Computed values

Crystal & Space group & Theory & Remark & Formation energy [eV/atom] \\
\hline
NbWAl & Imma & PET-OMat-S (machine-learned potential) & - & -0.1 \\
monoclinic TlNaCdO$_2$ (thallium sodium cadmium oxide) & C2/m & DFT (LDA) & - & -1.0 \\
monoclinic Ba$_2$N$_2$Te & C2/m & WC & - & -1.2 \\
Au2TeSe & Cmc21 & PET-MAD-S 1.6 (machine-learned potential) & - & 0.0 \\
tetragonal TiIr$_2$Ga intermetallic & I4/mmm & WC & doubtful: it includes the strain energy of another functional's geometry & -0.8 \\
cubic TiCoNiAl intermetallic & F$\bar{4}$3m & RPA@PBEsol & doubtful: it includes the strain energy of another functional's geometry & -0.6 \\
orthorhombic Ba$_4$Li$_3$AgAs$_4$ (barium lithium silver arsenide) & Imm2 & DFT-PBEsol & - & -1.0 \\
Sc3AgGa5 & P-62m & DFT (LDA) & - & -0.6 \\
Zn2GeTe4 & I-42m & r2SCAN+D3(BJ)-ATM & - & -0.3 \\
tetragonal TiIr$_2$Au intermetallic & P4/mmm & DFT-HSE06 & doubtful: it includes the strain energy of another functional's geometry & -0.5 \\
rhombohedral Au$_6$As$_2$O$_6$SeS & R3 & DFT-r2SCAN & - & -0.3 \\
tetragonal TiTaAgAl$_5$ intermetallic & P4/mmm & optB88-vdW & doubtful: it includes the strain energy of another functional's geometry & -0.2 \\